Simulation summary

- C24H32N2NiO10 (P-1, #2): r²SCAN+rVV10 number of 2p electrons per carbon atom in filled states 2.7, DOS-weighted average of E − E_VBM over occupied C 2p states -5.14 eV, number of 2p electrons per oxygen atom in filled states 4.8, DOS-weighted average of E − E_VBM over occupied O 2p states -4.19 eV
- BaGeRh (P4/nmm, #129): r²SCAN+rVV10 number of 4p electrons per germanium atom in filled states 3.2, band center ε_4p − EF of occupied Ge states -3.00 eV
- C9H11BrN2O4 (P21, #4): r²SCAN+rVV10 number of 2p electrons per nitrogen atom in filled states 2.9, DOS-weighted average of E − E_VBM over occupied N 2p states -7.28 eV, number of 4p electrons per bromine atom in filled states 5.6, DOS-weighted average of E − E_VBM over occupied Br 4p states -0.31 eV
- K2O8PdS2 (P-1, #2): r²SCAN number of 3p electrons per potassium atom in filled states 6.0, DOS-weighted average of E − E_VBM over occupied K 3p states -11.64 eV, number of 4d electrons per palladium atom in filled states 8.6, DOS-weighted average of E − E_VBM over occupied Pd 4d states -1.25 eV, number of 3p electrons per sulfur atom in filled states 1.2, DOS-weighted average of E − E_VBM over occupied S 3p states -6.85 eV
- Ga3PtY3 (C2/m, #12): r²SCAN number of 4d electrons per yttrium atom in filled states 1.9, band center ε_4d − EF of occupied Y states -1.99 eV, number of 5d electrons per platinum atom in filled states 8.9, band center ε_5d − EF of occupied Pt states -3.53 eV, number of 4s electrons per gallium atom in filled states 1.1, band center ε_4s − EF of occupied Ga states -6.39 eV
- GaNiV4 (Cmmm, #65): r²SCAN number of 3d electrons per vanadium atom in filled states 4.0, band center ε_3d − EF of occupied V states -1.62 eV, number of 3d electrons per nickel atom in filled states 8.8, band center ε_3d − EF of occupied Ni states -2.28 eV, number of 4s electrons per gallium atom in filled states 1.2, band center ε_4s − EF of occupied Ga states -7.31 eV
- Bi2CaMnO6 (R3, #146): r²SCAN+U number of 6s electrons per bismuth atom in filled states 1.8, DOS-weighted average of E − E_VBM over occupied Bi 6s states -8.56 eV, number of 6p electrons per bismuth atom in filled states 1.4, DOS-weighted average of E − E_VBM over occupied Bi 6p states -3.49 eV, number of 3d electrons per manganese atom in filled states 4.8, DOS-weighted average of E − E_VBM over occupied Mn 3d states -3.96 eV
- PdPtAgIn (F-43m): r²SCAN number of 5s electrons per indium atom in filled states 1.2, band center ε_5s − EF of occupied In states -6.49 eV, number of 5p electrons per indium atom in filled states 2.2, band center ε_5p − EF of occupied In states -3.88 eV
- As2CuO8Pb2 (C2/m, #12): r²SCAN+U number of 6s electrons per lead atom in filled states 1.9, DOS-weighted average of E − E_VBM over occupied Pb 6s states -5.17 eV, number of 6p electrons per lead atom in filled states 0.8, DOS-weighted average of E − E_VBM over occupied Pb 6p states -2.94 eV, number of 3d electrons per copper atom in filled states 9.2, DOS-weighted average of E − E_VBM over occupied Cu 3d states -3.42 eV
- Ag2Sn2Sr (P4/nmm, #129): r²SCAN number of 4d electrons per silver atom in filled states 9.8, band center ε_4d − EF of occupied Ag states -5.12 eV, number of 5s electrons per tin atom in filled states 1.6, band center ε_5s − EF of occupied Sn states -7.26 eV, number of 5p electrons per tin atom in filled states 3.3, band center ε_5p − EF of occupied Sn states -2.42 eV
- CrLaMgO6Sn (Pc, #7): r²SCAN+U number of 5s electrons per tin atom in filled states 0.6, DOS-weighted average of E − E_VBM over occupied Sn 5s states -7.43 eV, number of 5p electrons per tin atom in filled states 0.9, DOS-weighted average of E − E_VBM over occupied Sn 5p states -4.80 eV, number of 2p electrons per oxygen atom in filled states 5.0, DOS-weighted average of E − E_VBM over occupied O 2p states -3.00 eV
- Sc3ZnO (C2/m): r²SCAN number of 3d electrons per scandium atom in filled states 1.9, band center ε_3d − EF of occupied Sc states -1.74 eV, number of 3d electrons per zinc atom in filled states 9.9, band center ε_3d − EF of occupied Zn states -7.15 eV, number of 2p electrons per oxygen atom in filled states 4.9, band center ε_2p − EF of occupied O states -6.37 eV
- Ga8La2Rh (P4/mmm, #123): r²SCAN number of 5d electrons per lanthanum atom in filled states 2.6, band center ε_5d − EF of occupied La states -2.60 eV, number of 4f electrons per lanthanum atom in filled states 0.2, band center ε_4f − EF of occupied La states -1.47 eV, number of 4d electrons per rhodium atom in filled states 8.3, band center ε_4d − EF of occupied Rh states -2.90 eV
- Zr2Ti4Co3N3 (C2/c): r²SCAN number of 2p electrons per nitrogen atom in filled states 4.1, band center ε_2p − EF of occupied N states -5.28 eV
- HfOTiZr2 (P4/mmm, #123): r²SCAN number of 5d electrons per hafnium atom in filled states 3.0, band center ε_5d − EF of occupied Hf states -1.29 eV, number of 4d electrons per zirconium atom in filled states 3.1, band center ε_4d − EF of occupied Zr states -1.67 eV, number of 3d electrons per titanium atom in filled states 2.7, band center ε_3d − EF of occupied Ti states -1.57 eV
- AuBr6CuRb (P1, #1): r²SCAN+U+rVV10 number of 4p electrons per bromine atom in filled states 5.4, DOS-weighted average of E − E_VBM over occupied Br 4p states -1.80 eV